r2SCAN+SOC gives neutral Sc on the La site in Zn4ScLa [F-43m, no. 216] (24-atom supercell, referenced to the pure elements) a formation energy E_f of -0.04 eV.

HSE06+D3 gives an isolated sheet of SnZrS4 [Pmc21, no. 26] (thickness of 2 layers) a VBM depth below vacuum of 7.26 eV.